DFT results

clean (110) surface of tungsten, one impact of a neutral 25 eV Cl atom, impact along the surface normal, target point offset 0.1 Å from the highest W, lateral distances 0.10 Å to top W and 1.48 Å to subsurface W (2.1 Å deep), substrate temperature 0 K / r²SCAN molecular dynamics (remark: not checked against measurements; one trajectory, not a mean) / kinetic energy of the scattered Cl 12.42 eV / ratio of outgoing to incoming kinetic energy for scattered chlorine 49.7 % / outgoing angle of the reflected chlorine atom with respect to the surface normal 13 degrees / scattering angle of reflected Cl relative to the incident direction 167 degrees